Within DD-PBE0 on HSE06 geometries, a N(O)-C(Al) pair in α-Al₂O₃ (space group R-3c) (charge +1, spin 1/2, about C1 symmetry, nucleus: Al with 5 O at 1.84 to 1.97 Å and 1 N at 2.05 Å, 2.05 Å from the atom with the most spin) (remark: this charge is never the stable one; the isotropic part lacks core polarization) is found to have a ²⁷Al isotropic hyperfine coupling constant of -13.7 MHz and a b(²⁷Al) = (A∥ − A_iso)/2 of 1.35 MHz.